| Formula | System | Theory | Remark | Result |
|---|---|---|---|---|
| reduced-density amorphous InGaZnO₄ (ρ = 4.75 g cm⁻³) | In atom (with a share of the trapped electrons; neighbours O at 2.02, 2.03 and 2.12 Å; nearest metal Ga at 2.80 Å; 1.83 Å from the defect) at an O vacancy (charge 0; the missing O was bonded to 2 In and 1 Ga; nearest metals In at 1.7 Å, Ga at 1.7 Å, In at 1.8 Å, Zn at 3.4 Å and In at 3.8 Å) | r2SCAN ΔSCF | not checked against measurements; a learned potential made the glass | In 3d core-level shift (CLS) from the mean In binding energy in the pristine film -0.01 eV |
| bixbyite indium oxide | (V_O + Si_In) complex, charge +3, on the In site with 6 O at 2.13 to 2.23 Å, atom: In with 5 O at 2.10 to 2.25 Å, 2.3 Å from the defect | r2SCAN ΔSCF | such values missed their lab check, which had only other elements | In 3d core-level shift relative to the same site in the perfect crystal 1.56 eV; In 3d binding energy minus its site-averaged value in the defect-free lattice 1.53 eV; initial-state component of the indium 3d XPS chemical shift, referenced to the same crystallographic site in the defect-free host 1.62 eV; final-state term of the In 3d CLS (referenced to the equivalent site in the defect-free bulk) -0.06 eV |